Calculated properties

MS-PBEl gives CuGaSn$_{2}$O$_{6}$ (space group R3) a formation energy of -1.3 eV atom⁻¹.
OFR2 predicts that L11 PdPt (space group R-3m) (remark: doubtful: it includes the strain energy of another functional's geometry) has a formation energy of 0.0 eV atom⁻¹.